Simulation summary

Compound, Space group, Case, Functional, Remark, Result
tetragonal barium dioxide, "I4/mmm, #139", "C on the O site (C_O), equilibrated with the crystal's decomposition phases", r2SCAN with HSE06 band edges, -, formation energy with the Fermi level at midgap 5.26 eV
lakargiite (calcium zirconium trioxide), -, "neutral O vacancy (V_O), Wyckoff 8d, x = 0.2, y = 0.56, z = 0.7, oxygen-rich growth", DFT-r2SCAN, -, ΔEf without atomic relaxation 7.20 eV; change in total magnetization 0.0 μB
CoTi2O2(PO4)2, P21/c, "neutral O vacancy, site 4e at 0.06 0.75 0.41, O-rich", r2SCAN+U, -, change in total magnetization 0.0 μB
Zn3BeSe4, "I-42m, #121", "Li on the Zn site (Li_Zn), Wyck. 2a, frac. coords. 0 0 0", r2SCAN with HSE06 band edges, -, E(−/0) - E_VBM 0.09 eV; E_CBM - E(−/0) 2.89 eV
Ca6SnO8(100) surface, "Fm-3m, #225", "O-terminated, with Ca4O2 beneath and, on the other side, Ca2SnO4-terminated, with O beneath", DFT-r2SCAN, -, γ_avg 0.80 J/m²; occupied surface-state energy relative to the VBM 0.39 eV; surface LUMO depth below the bulk conduction band minimum 0.24 eV; mean direction-averaged surface stress (tensile positive) 1.6 N/m
y-YDS(103) surface, -, "SiO2-terminated, with Y2O3 beneath, from the bulk band edges", DFT-HSE06, -, E_vac − E_CBM 0.40 eV
Sr2GeO4, Fddd, Ge vacancy, r2SCAN with HSE06 band edges, further charges may be stable, E(2+/3+) - E_VBM 0.47 eV; E_CBM - E(2+/3+) 4.76 eV; E(+/2+) - E_VBM 1.26 eV; E_CBM - E(+/2+) 3.97 eV; E(0/+) - E_VBM 2.30 eV; E_CBM - E(0/+) 2.93 eV
AgScSnS4(011) surface, "Imma, #74", "terminated by a half layer of Sn, with Ag beneath, from the bulk band edges", DFT-HSE06, -, E_vac − E_CBM 5.19 eV
La6SnBi, P4/mmm, "(001) surface, ending in 2 La over LaSn", DFT-r2SCAN, -, vacuum work function 2.91 eV
KNa2FeO3(100) surface, "Pnma, #62", "terminated by a half layer of Na4O2, with KFeO beneath, from the bulk band edges", r2SCAN+U, -, IP 3.31 eV
Ni3VTe2Se2(001) surface, "Cmm2, #35", "Ni-terminated, with 2 Te beneath", DFT-r2SCAN, -, vacuum work function 4.02 eV
tetradymite-type Sb2Te2Se, -, small electron polaron, r2SCAN+rVV10, no self-trapped carrier was found, energy gain of the trapped state over the delocalized state 0.00 eV